Calculated properties

## tetragonal ThRe2Si2 in I4/mmm
r²SCAN results
mass per unit volume: 12.32 g/cc
energy above the convex hull of competing phases: 94 meV per atom
E_coh: 6.59 eV/atom
electronic density of states at the Fermi level N(E_F): 0.90 per eV per atom

## cubic LiScIn2Br6 in Fm-3m
r2SCAN+rVV10 results
mass per unit volume: 4.37 g/cc
energy above the convex hull of competing phases: 34 meV per atom
E_coh: 3.39 eV/atom

## HfZrBI2 in P3m1, wavelength: 633, thickness: 10
r2SCAN, from the optical spectrum results
intraband plasma frequency: 3.28 eV

## rock-salt SnSb in Fm-3m
r2SCAN+rVV10, from the optical spectrum results
intraband plasma frequency: 8.78 eV

## tetragonal Hf2Nb5Ag in P4/mmm
r²SCAN results
net magnetic moment μ: 0.00 μB per atom

## rhombohedral AlAsO3 in R-3
r2SCAN+rVV10 results
highest zone-centre vibrational wavenumber excluding the longitudinal-optical (LO) shift: 810 cm⁻¹
dominant Raman peak position (120–400 cm⁻¹ window): 262 cm⁻¹
Raman scattering efficiency of the strongest peak in the 120–400 cm⁻¹ range: 119.5 10⁻⁹ per cm and steradian
total Raman dS/dΩ (non-LO modes, 120–400 cm⁻¹): 244.5 10⁻⁹ per cm and steradian
Raman area ratio A_peak/A_total (strongest peak within 120–400 cm⁻¹ over full spectrum): 23 %

## NpB6 in Pm-3m
r²SCAN results
net magnetic moment μ: 0.00 μB per atom

## BeAlB in F-43m
r²SCAN results
mass per unit volume: 2.56 g/cc
E_coh: 4.61 eV/atom
electronic density of states at the Fermi level N(E_F): 0.013 per eV per atom

## trigonal Cs2TlI3 in P-3m1
HSE06 results
theoretical minimum direct energy gap: 3.98 eV

## LiGeBS4 in I-4
DD-r2SCANH with spin-orbit coupling results
theoretical E_g: 3.96 eV

## rhombohedral PtHfSe2S2 in R-3m
r2SCAN+D4 results
average volume per atom: 23.1 Å³ per atom

## monoclinic Cu2ZnB2Se5 in C2
DD-r2SCANH with spin-orbit coupling results
lowest direct band-to-band transition energy minus band gap in DD-r2SCANH: 0.03 eV

## tetragonal SrBrCl in P4/nmm
HSE06 results
theoretical E_g: 5.66 eV

## K2PdBr6 in Fm-3m
rev-vdW-DF2 results
enthalpy of formation: -0.99 eV/atom

## orthorhombic PdF4 in Fdd2
r²SCAN results
isotropic average of the lattice thermal conductivity tensor at 300 K without isotopic disorder (phonon Boltzmann equation, r2SCAN meta-GGA): 3.96 W m-1 K-1
fractional four-phonon contribution to the inverse lifetime of heat-carrying phonons at 300 K from Boltzmann transport theory at the r2SCAN level: 15 %

## YAlCO in R-3m
r2SCAN+rVV10 results
net magnetic moment μ: 0.00 μB per atom